First-principles data

Crystal  Space group  Theory  Result
SrCaCu2  R3m, No. 160  r²SCAN+rVV10  DOS(EF) 0.52 per eV per atom
MnPaReO6  P-31c, No. 163  HSE06  largest sphere-integrated Mn moment magnitude 4.25 Bohr magnetons; largest sphere-integrated Re moment magnitude 0.82 Bohr magnetons
MgCu6Al8  R-3  r2SCAN  ħω_p (intraband, unscreened) 5.24 eV; first (lowest) plasmon energy 15.86 eV; solar absorptance αs (opaque) 39 %; luminous transmittance T_lum for a 10 nm thin film 14 %; spectral extent of optical hyperbolicity 0.00 eV; average interband dielectric loss factor ε″ over the 800–2500 nm band 23
murdochite-type Ni6MnO8  -  r²SCAN+U  conduction-band density-of-states effective mass 1.5 mₑ; conduction band effective density of states Nc at 300 K 4.7e+19 cm^-3; separation between the lowest conduction band and the next one of the same spin 0.63 eV; energy of the opposite-spin conduction band minimum above the CBM 0.91 eV; hole effective mass mh* 1.5 mₑ; valence-band density-of-states effective mass 5.3 mₑ